Calculated properties

C$_9$Mo$_8$Sr (R3m, rhombohedral), pair in the far arrangement by PET-MAD-S 1.6 (machine-learned potential) (remark: doubtful: the cell, or its vacuum, may be too small for this result) -> binding energy E$_b$ of the defect pair (negative for attraction) 0.169 eV
Mg$_8$PSe$_7$ (Cm, monoclinic), pair in the far arrangement by PBEsol+D3(BJ) (remark: doubtful: it includes the strain energy of another functional's geometry) -> binding energy E$_b$ of the defect pair (negative for attraction) -0.038 eV
BiPt$_{14}$Si$_{20}$ (Pm, monoclinic), middle dopant–dopant configuration by PET-OMAD-S (machine-learned potential) (remark: doubtful: the cells may differ in a second way, such as a distortion that only some of them made, so their differences needn't come from the stated change) -> binding energy E$_b$ of the defect pair (negative for attraction) -0.126 eV
AsB$_{24}$C$_5$ (P1, triclinic), dopants close together by HSE06 (remark: doubtful: it includes the strain energy of another functional's geometry) -> binding energy E$_b$ of the defect pair (negative for attraction) 0.211 eV
C$_9$Mg$_2$Nb$_{16}$ (Cm, monoclinic), pair in the far arrangement by PBEsol (remark: doubtful) -> binding energy E$_b$ of the defect pair (negative for attraction) -0.182 eV
Ag$_4$Sr$_9$YZn$_2$ (Cm, monoclinic), middle dopant–dopant configuration by r2SCAN+SOC (remark: doubtful: it includes the strain energy of another functional's geometry) -> binding energy E$_b$ of the defect pair (negative for attraction) 0.101 eV
YFe4P10Se2 (P1), far pair by BEEF-vdW (remark: doubtful: it includes the strain energy of another functional's geometry) -> binding energy E$_b$ of the defect pair (negative for attraction) 0.659 eV
B$_7$CSc$_4$ (Cmmm, orthorhombic), dopants close together by PBEsol (remark: doubtful) -> binding energy E$_b$ of the defect pair (negative for attraction) 0.625 eV